DFT results

the 180° domain wall on (21-30) in wurtzite GaN, an IDB* with a kink every 2½ cells, whose step moves those kinks, at -3% biaxial strain across the polar axis; LDA on r2SCAN+rVV10 geometries (remark: not checked against measurements); domain wall energy 473.8 mJ/m²; domain-wall migration barrier per unit area 278.0 mJ/m²
the 180° domain wall on (100) in polar orthorhombic (Pca21) Hf0.5Zr0.5O2, with the tetragonal pattern kept and the polar layers in register, cations ordered in planes that alternate along c, at +2% biaxial strain across the polar axis; HSE06 on r2SCAN+rVV10 geometries (remark: not checked against measurements; the cell's two walls differ); domain wall energy 139.4 mJ/m²; energy barrier for collective wall migration by one step (O remains in its cation tetrahedron) 97.0 mJ/m²
180° domain wall on (010) in polar orthorhombic (Pca21) ZrO2, tetragonal distortion pattern preserved, polar layers offset by half a unit cell, strain perpendicular to the polar axis of 0% along a and +3% along b; LDA on r2SCAN+rVV10 geometries (remark: not checked against measurements); domain wall energy 244.9 mJ/m²; energy barrier for collective wall migration by one step (O remains in its cation tetrahedron) 46.5 mJ/m²
180° domain wall on (100) in polar orthorhombic (Pca21) HfO2, with the tetragonal pattern reversed and the polar layers in register, at -2% biaxial strain across the polar axis; LDA on r2SCAN+rVV10 geometries (remark: not checked against measurements); domain wall energy 174 mJ/m²; barrier for the whole wall to move one step with oxygen crossing the cation plane 61.2 mJ/m²